DFT results

Task: estimate the RPBE result for diffusion of the pair of substitutional Al and a vacancy on Ti sites along the Σ5 (001) twist grain boundary in rock-salt TiN (remark: not checked against measurements).
Answer: segregation energy referenced to the identical defect in bulk TiN (negative values favor segregation) -1.14 eV